| compound | space group | case | method | result |
|---|---|---|---|---|
| BeCN2 | I-42d | N_i defect | r2SCAN with HSE06 band edges | number of unpaired electrons in the +1 charge state 0.00; number of unpaired electrons in the 0 charge state 1; number of unpaired electrons in the -1 charge state 0.00; number of unpaired electrons in the -2 charge state 1; number of unpaired electrons in the -3 charge state 0.00 |
| SrV2P4O14 | P-1 | - | r2SCAN+U | E_f -2.71 eV atom⁻¹ |